DFT results

Hg2Zn2S3Te (P3m1), (11-20) surface, 8.1 Å film by DFT-LDA -> ionization energy 5.49 eV
LaRuAsO (P4/nmm), Zr substituting for La, 25% Zr by r2SCAN meta-GGA -> lattice constant a 4.102 Å, lattice constant c 8.175 Å, mean distance from the doped site to its 4 nearest neighbours 2.092 Å, change in volume per atom -5.653 %
Cu8AuNi2, (001) slab, approximately 11 Å thick, indexed in the ordered unit cell, with Pt on the outermost Cu sites by r2SCAN meta-GGA -> work function 4.85 eV
ScAcTeO6 (P312, no. 149) by HSE06 hybrid DFT -> formation energy -2.60 eV/atom
CoTeI (Pmmn), sheet, 1 layer by GAM -> density of states within about 0.2 eV of the Fermi level 0.535 states/eV per atom
IrRuMgGe (F-43m, no. 216), Sn-on-Mg substitution, 1 in every 8 substituted by DFT (PBEsol) (remark: doubtful) -> substitution energy 0.34 eV
wolframite-type nickel molybdate, Au-on-Mo substitution, 1 in every 4 substituted by PBEsol+DMFT (remark: not the ground state) -> largest lasting moment of a d shell in the paramagnet 1.769 μB, largest instantaneous moment of a d shell 1.843 μB
Ti2HfSiO8 (Imm2, no. 44), (100) surface plane, 9.6 Å thick film by DFT (PBEsol) -> ionization energy 7.40 eV
V2CaO5 (P21/m, no. 11), Sc-on-Ca substitution, 1 in every 4 substituted by DFT (PBEsol) (remark: doubtful: it relaxed to a cell whose proportions differ from the given one's by over 8%) -> net spin moment of the cell 0.003 μB, largest spin moment on one atom 0.879 μB
HgCd2Se2Te (Cm, no. 8), (010) surface plane, 6.6 Å thick film by DFT (PBEsol) -> ionization energy 5.37 eV
NaHf2VF11 (C2/m), Br substituting for F (site 1 of 5), 1 in 22 by r²SCANh (remark: doubtful) -> calculated widest gap near the Fermi level 3.133 eV
CrCdTlCl6 (P312, no. 149), (11-20) surface plane, 6.5 Å thick film by HSE06 hybrid DFT -> net magnetic moment 0.33 μB/atom